formula	symmetry	case	functional	remark	result
hydroxylated monoclinic ZrO₂(-111) surface (4.5 bridging OH/nm²)	-	C atom (in C9H24N3Zr; bonded to 3 H and N; one of 3 alike) of the adsorbed product of the step O-H* + Zr(NEtMe)4 → O-Zr(NEtMe)3* + HNEtMe, adsorption density 0.75 nm⁻²	r2SCAN ΔSCF on r2SCAN+rVV10 geometries	not checked against measurements; the product may have lower forms	core-level C 1s binding-energy shift (relative to C bonded to 3 H and N in gaseous Zr(NEtMe)4) -0.79 eV; initial-state part of the C 1s shift (relative to C bonded to 3 H and N in gaseous Zr(NEtMe)4) 0.36 eV; final-state (screening) part of the C 1s shift (relative to C bonded to 3 H and N in gaseous Zr(NEtMe)4) -1.15 eV
electron-impact ion-pair formation from gas-phase FeF₂(CO)₄ giving FeF(CO)₄⁺ and F⁻	-	-	B2GP-PLYP-D3(BJ)//ωB97X-D3(BJ)	not checked against measurements; a ground state's spin is unsure	thermochemical threshold energy at 0 K 7.68 eV
formation of GeH₃ and CH₄ from GeH₄ and CH₃ via gas-phase abstraction	-	-	transition-state theory with Eckart tunneling on CCSD(T)//ωB97X-D3(BJ)	this method's rates of abstraction were about tenfold off measurements; its basis overbinds saddles with such heavy atoms, so the barrier is probably too low	log10 of the rate constant in cm³ molecule⁻¹ s⁻¹ (100 °C, high-pressure limit) -14.8; log10 of the rate constant in cm³ molecule⁻¹ s⁻¹ (200 °C, high-pressure limit) -14.0; log10 of the rate constant in cm³ molecule⁻¹ s⁻¹ (300 °C, high-pressure limit) -13.4; log10 of the rate constant in cm³ molecule⁻¹ s⁻¹ (400 °C, high-pressure limit) -12.9
Co4/Ta(110)	-	lowest-lying isomer found, unreacted with the support	RPBE	the same calculation in r2SCAN+rVV10 missed its lab check	binding energy per atom against isolated adatoms (positive if bound) -0.06 eV; energy to detach one atom as an isolated adatom 0.01 eV; energy per atom relative to the bulk metal 0.04 eV; binding energy per atom against free atoms (positive if bound) 4.31 eV; energy to split into adsorbed clusters of 2 and 2 atoms -0.02 eV
H/Si(100)-(2×1) at one H per dimer atom	-	reaction Si-H* + EtOH → Si-OEt* + H2 (EtOH = ethanol), 1.18 nm² surface unit cell, gas-phase pressure of 10 Pa	transition-state theory on r2SCAN+rVV10	this method missed its lab check on sticking probabilities; with estimated vibrations	log10 of the net rate per site in s⁻¹, ignoring competing reactions (150 °C) -11.9; log10 of the net rate per site in s⁻¹, ignoring competing reactions (250 °C) -9.5; log10 of the net rate per site in s⁻¹, ignoring competing reactions (350 °C) -7.9; log10 of the net rate per site in s⁻¹, ignoring competing reactions (450 °C) -6.7
insertion reaction RhCl(CO)₂ + SiF₂ → Rh(SiClF₂)(CO)₂ in the gas phase	-	-	PW6B95-D3(BJ)//ωB97X-D3(BJ)	the same calculation in ωB97M-V missed its lab check on activation energies	transition-state enthalpy at 298 K (relative to the separated reactants, singlet path, step 2 of 2) -179.5 kJ/mol
interstitial H defect in the near-interface region of a HfO₂/SiO₂/Si₀.₇₅Ge₀.₂₅(001) stack with the Si₀.₇₅Ge₀.₂₅ strained to match Si	-	Si₀.₇₅Ge₀.₂₅ side of interface 4 with SiO₂ (lower Si₀.₇₅Ge₀.₂₅(001) face), distance 0.5 Å, bonded neighbors 1 Si for charge +1 and 1 Si for charge -1	TASK	one site in one model; one charge is only metastable; the same calculation in HSE06 missed its lab check	transition level above valence band of Si0.75Ge0.25 (0/-1) -0.02 eV
zinc-blende GaAs	F-43m	vacancy of As next to a vacancy of Ga, charge -1, spin 1/2, about Cs symmetry, nucleus: As with 4 Ga at 2.44 to 2.49 Å, 2.47 Å from the atom with the most spin, mean of 2 alike	PBEsol on HSE06 geometries	this charge is never the stable one; the isotropic part lacks core polarization; in a test radical the isotropic part was over 25% off the all-electron value	isotropic ⁷⁵As hyperfine coupling a 25.1 MHz; axial ⁷⁵As hyperfine coupling b (A∥ = a + 2b) 11.5 MHz
SrNi₂Ge	P6₃/mmc	single-crystalline, (11-20) top surface, I ∥ [1-100], specularity parameter p = 0 at all surfaces	r2SCAN + a Boltzmann size-effect model	not checked against measurements; its bulk resistivity comes from a calculation that missed its lab check	thin-film resistivity at 295 K (5 nm thick) 14.8 μΩ cm; thin-film resistivity at 295 K (10 nm thick) 11.5 μΩ cm; thin-film resistivity at 295 K (20 nm thick) 9.60 μΩ cm
ZrN	Fm-3m	Mo diffusing by the vacancy mechanism, on the Zr sublattice, in a pair with one Zr vacancy	HSE06 on r2SCAN geometries	not checked against measurements; a hybrid on so coarse a k-mesh is unreliable in a metal; activation energies built on it missed their lab check	migration barrier (in all three dimensions) 3.93 eV; top of the highest hop in which the guest moves (above the lowest guest-vacancy pair) 3.93 eV
(10-10) face of AlN with all outermost Al singly NH₂-terminated and all outermost N singly H-terminated	-	reaction NH2* + H2S → SH* + NH3 (surface group's replacement), 0.93 nm² supercell	transition-state theory on HSE06-D3(BJ)//r2SCAN+rVV10	not checked against measurements	log10 of the rate constant of crossing the barrier in s⁻¹ (from an intermediate, 300 °C) 2.3; log10 of the rate constant of crossing the barrier in s⁻¹ (from an intermediate, 400 °C) 3.8
the aqueous oxidation of the Si-H bond of SiH(GeH3)F-H (a cluster model of SiGe) by H2O2	-	3 further explicit waters, etchant at 1 mol/L, multistep oxidation	PBE0-D3(BJ)/SMD//B3LYP-D4	this method missed its lab check; in ωB97M-V/SMD it lies below a neighboring minimum, so is no barrier from that side	Gibbs energy of the first transition state relative to the separated reactants (Si-O forms and H transfer, 25 °C) 30.0 kJ/mol